DFT results

Task: estimate the MACE-MPA-0 (machine-learned potential) result for Ta3Nb2W5 in P2/m.
Answer: heat of formation -0.06 eV per atom

Q: What does DFT (PBEsol) give for VNbZrHfN4 in P1?
A: The heat of formation is -1.52 eV per atom.

Q: What does r2SCAN+rVV10 give for intermetallic Hf2Mn3Ga in P6_3/mmc (remark: doubtful: it includes the strain energy of another functional's geometry)?
A: The heat of formation is -0.20 eV per atom.

Q: What does optPBE-vdW give for LaNiCuSi2 (lanthanum nickel copper silicide) in P4/nmm (remark: doubtful: it includes the strain energy of another functional's geometry)?
A: The heat of formation is -0.65 eV per atom.

Q: What does PET-OMat-S (machine-learned potential) give for Zn4CdS3Se2 in I-4m2?
A: The heat of formation is -0.73 eV per atom.

Task: estimate the r2SCAN+D3(BJ)-ATM result for BaO (barium oxide) in P6_3/mmc.
Answer: heat of formation -2.76 eV per atom
When BaO (Fm-3m) is measured, the formation enthalpy is -553.5 kJ/mol.

Q: What does RPA@r2SCAN give for InGaAl8N10 (indium gallium aluminum nitride) in P4/m?
A: The heat of formation is -1.07 eV per atom.

Q: What does BEEF-vdW give for ScAu2Si (scandium gold silicide) in Cmcm (remark: doubtful: it includes the strain energy of another functional's geometry)?
A: The heat of formation is -0.46 eV per atom.

Q: What does HSE06 hybrid DFT give for intermetallic Mg3Y3Au2Ga in P-62m (remark: doubtful: it includes the strain energy of another functional's geometry)?
A: The heat of formation is -0.65 eV per atom.

Task: estimate the DFT-LDA result for InB4N4P in R3m (remark: doubtful: it includes the strain energy of another functional's geometry).
Answer: heat of formation -0.62 eV per atom

Q: What does BEEF-vdW give for Sc6Ru3Ir2 in Immm?
A: The heat of formation is -0.67 eV per atom.

Q: What does r2SCAN+D3(BJ) give for Pt3Ta2S2Se8 in C2/m?
A: The heat of formation is -0.61 eV per atom.